Relaxed structures from a DFT study of the aqueous oxidation of the Si-C bond of Si(OH)F2-CH3 (a cluster model of a low-k organosilicate) by H2O2 with F⁻; 3 further explicit waters, its parts already together, multistep oxidation

They can include metastable forms and fragments. Learned potentials proposed many of the starting structures.

The reactants' complex (1 C, 3 F, 12 H, 6 O and 1 Si atoms, charge -1, singlet), relaxed in B3LYP-D4 in a continuum of water:
23
pbc="F F F"
O 0.713 0.035 -1.531
Si -0.609 -0.87 -1.667
F -1.628 -0.54 -0.454
F -0.241 -2.422 -1.393
C -1.459 -0.68 -3.273
O 0.28 2.085 1.903
O 1.659 1.75 2.163
F 2.155 -0.109 0.456
O 0.871 -1.908 1.866
O -0.945 -0.112 2.802
O 0.068 2.753 -0.807
H 1.402 -1.283 1.304
H -1.755 0.37 -3.423
H -2.363 -1.308 -3.31
H -0.791 -0.975 -4.097
H -0.219 1.293 2.263
H 1.335 -0.028 -0.708
H 0.106 2.542 0.152
H 0.513 -2.565 1.251
H -0.33 -0.83 2.496
H -0.935 -0.163 3.769
H 0.309 1.905 -1.227
H 1.865 1.056 1.465

The products' complex (1 C, 3 F, 12 H, 6 O and 1 Si atoms, charge -1, singlet), relaxed in B3LYP-D4 in a continuum of water:
23
pbc="F F F"
O -0.877 -1.593 -0.372
Si 0.647 -1.706 0.3
F 1.445 -3.149 0.293
F 1.393 -1.334 -1.189
C 1.353 0.084 2.309
O 1.414 -0.369 0.959
O -1.253 -0.394 -2.833
F -0.058 -2.146 1.782
O -2.307 0.47 0.747
O 1.539 1.813 -0.667
O -1.145 1.918 -1.362
H -0.91 -1.276 -1.305
H 0.323 0.341 2.6
H 1.979 0.984 2.387
H 1.738 -0.678 3.003
H 1.548 1.003 -0.096
H -1.602 1.516 -0.589
H -0.504 -0.424 -3.447
H -3.26 0.321 0.66
H 1.814 2.535 -0.082
H -1.885 -0.356 0.407
H -0.193 1.941 -1.101
H -1.198 0.499 -2.404

An intermediate (1 C, 3 F, 12 H, 6 O and 1 Si atoms, charge -1, singlet), relaxed in B3LYP-D4 in a continuum of water:
23
pbc="F F F"
O 0.408 -1.218 -0.258
Si 0.955 -0.619 1.194
F 2.578 -0.351 1.289
F 1.181 -2.202 1.784
C -0.157 -0.131 2.612
O 0.813 1.184 0.581
O 1.618 1.564 -0.557
F -1.066 2.619 0.537
O -2.389 1.995 -1.725
O -0.187 0.534 -2.287
O 0.803 -3.769 -1.173
H 0.145 -0.603 -0.979
H 0.433 -0.156 3.544
H -0.957 -0.882 2.718
H -0.618 0.862 2.529
H -1.044 1.029 -2.207
H 1.05 1.283 -1.321
H -2.01 2.263 -0.856
H -3.163 1.453 -1.507
H 1.224 -4.264 -0.455
H -0.064 0.32 -3.224
H 0.672 -2.862 -0.806
H -0.223 1.951 0.567

An intermediate (1 C, 3 F, 12 H, 6 O and 1 Si atoms, charge -1, singlet), relaxed in B3LYP-D4 in a continuum of water:
23
pbc="F F F"
O -1.375 0.74 -0.329
Si -0.08 1.756 0.009
F -0.688 2.041 1.602
F -0.277 3.366 -0.314
C 1.587 1.149 0.599
O -1.257 -1.495 -1.744
O -0.096 -2.14 -1.183
F 0.405 1.566 -1.677
O -2.63 -0.58 1.749
O 1.683 -0.643 -2.499
O -0.24 -1.942 1.577
H -1.898 0.461 0.459
H 1.728 1.265 1.682
H 2.401 1.676 0.076
H 1.692 0.08 0.352
H -1.301 -0.632 -1.232
H -1.794 -1.106 1.798
H 0.463 -1.34 1.865
H -2.701 -0.138 2.609
H 1.287 0.217 -2.227
H 2.576 -0.641 -2.123
H -0.139 -1.99 0.597
H 0.656 -1.67 -1.647
